Computed values

* CoPdV2(110) surface (P4/mmm, tetragonal), 7.4 Å thick: GGA-PBEsol work function 4.41 eV
* AuAgF5 (C2/c), Cd substituting for Ag, 1 in 4: r2SCAN+D3(BJ) substitution energy -3.52 eV
* ferroelectric orthorhombic zirconium oxide(110) surface, 3.6 Å thick: LDA electron affinity 2.91 eV; vs observed: ZrO2 (phase not stated): electron affinity 2.5 eV
* ordered Ta0.5Nb0.5Pd2 (Cmmm, orthorhombic): GGA-PBEsol (remark: doubtful: it relaxed to a cell whose proportions differ from the given one's by over 8%) bulk modulus 225 GPa
* AgSn2Sb (R-3m), Pb substituting for Sn, 1 in 14: r²SCAN substitution energy -0.08 eV
* YAuBi2 (C2/m), In substituting for Au, 1 in 8: GGA-PBEsol density of states within about 0.4 eV of the Fermi level 0.388 states/eV per atom
* ordered InP0.5Sb0.5(100) surface (C2, monoclinic), 10.9 Å thick: GGA-PBEsol electron affinity 4.12 eV
* F8SrY2 (C2/m, monoclinic): r²SCAN hole mass (harmonic mean over directions) 3.993 m_e, median energy of the optical transitions 13.11 eV
* In3La5O (Fmmm, orthorhombic): r2SCAN+rVV10 density of states within about 0.4 eV of the Fermi level 0.839 states/eV per atom
* Cl2O2Pb2Sr (C2/m, monoclinic), 2D slab, 3-layer stack: HSE computed smallest direct gap 3.609 eV
* GePt2 (P31m, trigonal), Sb dopant on a Pt site (Sb_Pt) (10-fold site), substituted fraction x = 1/18: HSE density of states within about 0.4 eV of the Fermi level 0.242 states/eV per atom
* InMg2Rh3 (P4/mmm, tetragonal): LDA density of states within about 0.4 eV of the Fermi level 0.518 states/eV per atom
* Co7Ge6Zr4 (Im-3m, cubic), neutral Ge-site vacancy (V_Ge), 34-atom supercell: r²SCAN mean outward shift of the defect site's first shell of neighbours 0.051 Å, largest shift of a host atom 0.277 Å
* Au3Se4V (P-43m, cubic), neutral vanadium-site vacancy (v_V), vs. pure elements, 32 atoms/cell: GGA-PBEsol defect formation energy 3.08 eV
* CoNiPt2(100) surface (I4/mmm, tetragonal), 3.8 Å thick: r2SCAN+rVV10 work function 5.26 eV
* LuO12Sb5Te (P1, triclinic): r2SCAN+D3(BJ) energy of formation -1.71 eV/atom
* Co2ScTi, slab model of the (110) surface, ~8 Å thick, outermost Sc replaced by Y: r²SCAN (remark: doubtful) net moment 0.15 μB/atom
* Bi2Sb4Se9 (P-1, triclinic): HSE06+D3 energy of mixing from Bi2Se3 and Sb2Se3 in the R-3m structure -2.901 meV/atom
* Al3Ni2Pd (P4/mmm, tetragonal): r²SCAN lattice constant a 2.911 Å, lattice constant c 8.903 Å, density 6.708 g/cm³, mean distance to the nearest neighbour 2.513 Å, shortest distance between two atoms 2.486 Å
* Ba4Br5Sb (C2/m, monoclinic): GGA-PBEsol bulk modulus 22 GPa
* magnesium metagermanate ilmenite, Zn dopant on a Ge site (Zn_Ge), substituted fraction x = 1/8: r²SCAN lattice constant a 4.964 Å, lattice constant c 13.73 Å, mean distance from the doped site to its 6 nearest neighbours 2.004 Å, change in volume per atom 0.791 %
* Ga2GeO5 (Pnnm, orthorhombic), S dopant on an O site (S_O) (site 2 of 4), substituted fraction x = 1/20: GGA-PBEsol substitution energy 3.18 eV
* Ge3SbTe5Tl (Cm, monoclinic): r²SCAN lattice constant a 7.417 Å, lattice constant b 4.280 Å, lattice constant c 19.21 Å
* Ag2Au3Sn (C2, monoclinic): PET-OMat-S (machine-learned potential) shear modulus (Hill average) 13.45 GPa, Young's modulus (Hill average) 38.65 GPa, highest zone-centre vibration of the computed cell 138.9 cm⁻¹, energy of mixing from Ag5Sn and Au5Sn in the C2/m structure -38.71 meV/atom, Poisson's ratio (Hill average) 0.437, longitudinal speed of sound in a polycrystal 2.968 km/s